Simulation summary

| Compound | Symmetry | Method | Effective mass of electrons [mₑ] |
|---|---|---|---|
| Cd2Zn2SeTe3 | Pmm2 | LDA | 0.06 |